Computed values

Ba7Bi8O24 (P-4m2) by r2SCAN -> absolute reflectance anisotropy between polarizations at 633 nm 1 points, avg. imaginary dielectric constant from band-to-band transitions (800–2500 nm) 1.0, average C_abs/V of a small sphere in water (λ = 700–1350 nm) 35.5 μm² per μm³, average C_abs/V of a small sphere in water (λ = 400–700 nm) 8.6 μm² per μm³
LiHf3N4 (Pm-3m, no. 221) by r2SCAN -> absolute reflectance anisotropy between polarizations at 633 nm 0 points, avg. imaginary dielectric constant from band-to-band transitions (800–2500 nm) 0.0, average C_abs/V of a small sphere in water (λ = 700–1350 nm) 34.8 μm² per μm³, average C_abs/V of a small sphere in water (λ = 400–700 nm) 6.0 μm² per μm³